First-principles data

| formula | symmetry | functional | remark | result | observed |
|---|---|---|---|---|---|
| Ca2Ni2Zn | No. 71 | DFT-r2SCAN | - | mean atomic volume 19 Å3/atom | - |
| K3Li(SeO4)2 | No. 164 | DFT-r2SCAN | - | main component Vzz of the EFG tensor at Li 0.00 ×10²¹ V/m²; main component Vzz of the EFG tensor at Se -3.07 ×10²¹ V/m²; Se-site field-gradient asymmetry parameter 0.00 | - |
| RbGd3F10 | No. 186 | DFT-r2SCAN | - | energy separation to the next valence band of the same spin 0.03 eV | - |
| Cu3VSe2S2 | No. 35 | DFT-r2SCAN | - | Bader partial charge averaged over Cu sites 0.47 e; Bader partial charge averaged over V sites 1.42 e; Bader partial charge averaged over Se sites -0.63 e; Bader partial charge averaged over S sites -0.78 e | - |
| NiCrO4 | No. 12 | r2SCAN+U | Some of its fitted couplings may be false, so none of these values can be relied on | TCW 27 K | NiCrO4 (orthorhombic, Cmcm): Curie-Weiss temperature -105 K |
| Cs2RbPaS4 | No. 10 | r2SCAN+rVV10 | - | average Bader volume per Cs atom 39.7 Å3; average Bader volume per Rb atom 27.1 Å3; average Bader volume per Pa atom 19.6 Å3; average Bader volume per S atom 34.6 Å3 | - |
| Li4YOsO6 | No. 5 | DFT-r2SCAN | - | main component Vzz of the EFG tensor at Y 5.99 ×10²¹ V/m²; Y-site field-gradient asymmetry parameter 0.12 | - |
| NaLiCuH3 | No. 11 | r2SCAN + spin-orbit coupling | - | valence-band spin-splitting energy 0.00 meV; spin-splitting parameter α of the valence band 0.00 eV Å; conduction-band spin splitting 0.00 meV; SOC-induced spin-splitting parameter α (conduction band) 0.00 eV Å | - |
| Ca3Rh4Ga4 | No. 217 | DFT-r2SCAN | - | Rh–Ga nearest-neighbor distance 2.37 angstrom; Ca–Ga nearest-neighbor distance 3.11 angstrom | - |
| BaPu(PO4)2 | C2/m | r2SCAN+U | - | μ_0M_s 0.25 T | - |
| Cs3SmTb2Te6 | No. 12 | DFT-HSE06 | 4f levels left out | calculated bandgap energy 1.9 eV | - |
| C15H11NO2 | P-1 | r2SCAN+rVV10 | - | Bader partial charge averaged over C sites 0.19 e; Bader partial charge averaged over H sites 0.07 e; Bader partial charge averaged over O sites -1.20 e; Bader partial charge averaged over N sites -1.28 e | - |
| Ca2Mg3Pd | R-3m | DFT-r2SCAN | - | Pd 4d orbital occupancy per atom 9.7; occupied Pd 4d band center relative to the Fermi level -2.67 eV | - |
| U2RuC2 | No. 139 | DFT-r2SCAN | - | main component Vzz of the EFG tensor at Ru -16.3 ×10²¹ V/m²; Ru-site field-gradient asymmetry parameter 0.00; Ru NQCC (absolute value) 181 MHz; highest Ru NQR frequency 54.4 MHz; main component Vzz of the EFG tensor at C 0.20 ×10²¹ V/m²; C-site field-gradient asymmetry parameter 0.00 | - |
| AgMn3Cr8S16 | No. 160 | DFT-r2SCAN | - | elastic constant C11 133 GPa; elastic constant C12 70.4 GPa; elastic constant C13 67.5 GPa; elastic constant C33 134 GPa; elastic constant C44 26.9 GPa; elastic constant C14 -4.5 GPa | - |
| LaRh2GaSb | No. 129 | DFT-r2SCAN | - | Ga 4s orbital occupancy per atom 1.1; occupied Ga 4s band center relative to the Fermi level -6.68 eV; Ga 4p orbital occupancy per atom 2.0; occupied Ga 4p band center relative to the Fermi level -2.85 eV; Sb 5s orbital occupancy per atom 1.4; occupied Sb 5s band center relative to the Fermi level -10.32 eV | - |
| AuTeBr | P21/c | r2SCAN+rVV10 | - | Au 5d orbital occupancy per atom 9.5; Au 5d-band center vs. VBM (occupied states) -3.98 eV; Te 5s orbital occupancy per atom 1.9; Te 5s-band center vs. VBM (occupied states) -10.99 eV; Te 5p orbital occupancy per atom 4.0; Te 5p-band center vs. VBM (occupied states) -2.64 eV | - |
| RhAu3Sn6 | No. 14 | DFT-r2SCAN | - | ΔHf -0.1 eV per atom | - |
| SrPd4O8 | R-3m | DFT-r2SCAN | - | max. atomic-sphere spin moment ms 1.27 μ_B | - |
| Cs2CaYbP2 | No. 115 | DFT-HSE06 | - | calculated bandgap energy 1.4 eV | - |
| MnPd14Sb | No. 123 | DFT-r2SCAN | metallic, and in good metals electrons carry most of the heat | bulk-to-shear modulus ratio 3.89; longitudinal wave speed cL 4.55 km/s; transverse acoustic velocity 1.99 km/s; average elastic wave velocity vm 2.25 km/s; T_Debye 270 K; minimum phonon thermal conductivity 0.77 W/m-K | - |
| C11H16ClNO3 | No. 2 | r2SCAN+rVV10 | - | H–O nearest-neighbor distance 0.98 angstrom; H–N nearest-neighbor distance 1.04 angstrom; C–H nearest-neighbor distance 1.08 angstrom; C–N nearest-neighbor distance 1.33 angstrom; C–O nearest-neighbor distance 1.35 angstrom; nearest-neighbour spacing d(C–C) 1.38 angstrom | - |
| CuNi3O4 | No. 65 | DFT-HSE06 | - | calculated minimum direct energy gap 3.05 eV | - |
| SrLa5In3 | No. 189 | DFT-r2SCAN | metallic, and in good metals electrons carry most of the heat | bulk-to-shear modulus ratio 1.90; longitudinal wave speed cL 3.29 km/s; transverse acoustic velocity 1.83 km/s; average elastic wave velocity vm 2.04 km/s; T_Debye 188 K; minimum phonon thermal conductivity 0.37 W/m-K | - |